First-principles data

Compound & Space group & Method & Conduction-band effective mass [m₀] \\
\hline
RbCsSiTeSeS & C2/m & r²SCAN+rVV10 & 1.20 \\
K2ZrAs2O8 & P-3 & r²SCAN & 2.10 \\
Cr4MnCdS8 & F-43m & r²SCAN & 0.68 \\
LiBaCl3 & Pm-3m & r²SCAN & 0.52 \\
Cu2AgTlBr4 & I222 & r²SCAN+rVV10 & 0.68 \\
C24H24N4O4Si & P-1 & r²SCAN+rVV10 & 9.20 \\
barium manganate(VI) & P2_12_12_1 & r²SCAN+U & 11.00 \\
Mg3Mn5O16B4 & P1 & r²SCAN+U & 11.00 \\
Ag3AuO2 & R-3m & r²SCAN & 1.10 \\
Bi2Ca2O2Se3 & C2/m & r²SCAN & 0.39 \\
BiCaO3 & R3 & r²SCAN & 5.00 \\
UNa3Ge2Te6 & C2/m & r²SCAN+rVV10 & 6.10 \\
AgF & P63/mmc & r²SCAN & 0.42 \\
C16H20MnN10O4S2 & P-1 & r²SCAN+rVV10 & 5.60 \\
UTlRbO4 & I4mm & r²SCAN & 49.00 \\
YPSe3S & P-1 & r²SCAN+rVV10 & 0.84 \\
PtAgNa2O4 & P2/m & r²SCAN & 4.40 \\
SnCa2S3 & Immm & r²SCAN & 0.22 \\
albite AlNaSi3O8 & - & r²SCAN & 0.50 \\
VSe2O6 & P4cc & r²SCAN+U & 6.30 \\
FrTlTe2 & I4/mcm & r²SCAN+rVV10 & 0.29 \\
BiGdO2I2 & P4mm & r²SCAN+rVV10 & 0.27 \\
ZnLiNa2Br5 & Cmc2_1 & r²SCAN+rVV10 & 0.37 \\
Ag8GeS6 & Pna21 & r²SCAN & 0.22 \\